Computed values

the bimolecular gas-phase abstraction step SiCl3 + SiF4 → SiCl3F + SiF3 was studied in ωB97X-D3(BJ), where its newly formed Si–F bond distance in product 2 equals 1.58 Å, its Si-F Mayer BO (bond formed, product 2) equals 1.18 and its q_Hirshfeld(Si) in product 2 equals 0.42 e.
Within ωB97X-D3(BJ), the prereaction complex for the ligand exchange IrHF5(g) + SiH4(g) → IrH2F4(g) + SiH3F(g) (multiplicity = 4) is found to have a Si–F distance (bond formed in the reaction) of 3.25 Å and a silicon-fluorine bond order from Mayer analysis for the bond that the reaction forms of 0.00.